- 2H-silicon carbide (P6_3mc), started as wurtzite: PBEsol energy relative to the P3m1 structure 3.19 meV/atom